First-principles data

transition-state theory on rev-vdW-DF2//r2SCAN+rVV10 run on (0001) surface of α-quartz SiO₂ with 9.7 F per nm², etch step (*O)2SiF2 + Cl(g) → (*O)SiClF2 + *O• (Cl• breaking the Si-O back bond, from the Si side), cell area 1.44 nm² (remark: r2SCAN+rVV10 missed its lab check on barriers; semilocal DFT tends to lower or remove radicals' barriers) finished: log10 of the unimolecular rate constant in s⁻¹ at 25 °C, adsorbed state to transition state = -7.9